According to DFT-r2SCAN, CuAuSi₂ (P2/m) has a mean ε2 over 800–2500 nm (interband only, no Drude term) of 16.
At the DFT-r2SCAN level, YAu₈Zn₄ (I4/mmm) shows a mean ε2 over 800–2500 nm (interband only, no Drude term) of 53.
According to DFT-r2SCAN, Ti₄MnIr₃ (I4/mmm) has a mean ε2 over 800–2500 nm (interband only, no Drude term) of 31.
According to r²SCAN+rVV10, Sc₄SbTe₄ (C2/m) has a mean ε2 over 800–2500 nm (interband only, no Drude term) of 4.2.